1. CdTe (cadmium telluride): PET-OMAD-S (machine-learned potential) enthalpy of formation -0.38 eV atom⁻¹; vs observed: formation enthalpy -0.479 eV/atom (single crystal, 298 K)
2. NaNSiO (R3m): vdW-DF2 enthalpy of formation -0.94 eV atom⁻¹
3. ZrTi2NbN4 (P4mm): DFT-PBEsol enthalpy of formation -1.70 eV atom⁻¹
4. Sr4SO3 (Pm-3m): DFT-PBEsol enthalpy of formation -2.46 eV atom⁻¹
5. Ga3P2Sb (I-4m2): DFT (LDA) enthalpy of formation -0.25 eV atom⁻¹
6. Nb2WCN2 (P-6m2): DFT-PBEsol enthalpy of formation -0.75 eV atom⁻¹
7. ZrNbC (R3m): AM05 (remark: doubtful: it includes the strain energy of another functional's geometry) enthalpy of formation -0.55 eV atom⁻¹
8. ordered Cs0.25Na0.75I (Pm-3m): DFT-PBEsol enthalpy of formation -1.38 eV atom⁻¹
9. Ag2CuSn (I-4m2): DFT-r2SCAN enthalpy of formation 0.11 eV atom⁻¹
10. Ca2PI (R-3m): DFT-PBEsol enthalpy of formation -1.51 eV atom⁻¹
11. L21 HfPd2In: PET-OMAD-S (machine-learned potential) enthalpy of formation -0.72 eV atom⁻¹
12. NbSiC2 (P3m1): DFT-r2SCAN enthalpy of formation 0.03 eV atom⁻¹
13. wurtzite ZnTe (P63mc): optB86b-vdW enthalpy of formation -0.41 eV atom⁻¹; vs observed: ZnTe (F-43m): formation enthalpy -28.5 kcal/mol (298 K)
14. Na2HgI4 (P-42m): DFT-PBEsol enthalpy of formation -0.96 eV atom⁻¹
15. A15 V3Sb (Pm-3n): DFT-r2SCAN enthalpy of formation -0.28 eV atom⁻¹
16. IrCuAl2 (P4/mmm): DFT-PBE enthalpy of formation -0.56 eV atom⁻¹
17. B1 niobium monocarbide: DFT-PBEsol enthalpy of formation -0.63 eV atom⁻¹; vs observed: formation enthalpy -140.7 kJ/mol (298 K)
18. TiTaNb2N4 (P4mm): DFT-r2SCAN enthalpy of formation -1.31 eV atom⁻¹
19. Ti4CN3 (P4/mmm): PW91 enthalpy of formation -1.80 eV atom⁻¹
20. CdInAlO4 (R3m): DFT-PBEsol enthalpy of formation -1.94 eV atom⁻¹
21. Li2SiO3 (lithium metasilicate) (Cmc2_1): DFT-PBE enthalpy of formation -2.52 eV atom⁻¹; vs observed: formation enthalpy -1648.1 kJ/mol (298 K)
22. WMoCSi (P3m1): DFT-PBE enthalpy of formation -0.05 eV atom⁻¹
23. In2GaN3 (P-3m1): PET-OMat-S (machine-learned potential) enthalpy of formation 0.20 eV atom⁻¹
24. ordered LiZnAs0.25P0.75 (P-43m): PET-OMAD-S (machine-learned potential) enthalpy of formation -0.54 eV atom⁻¹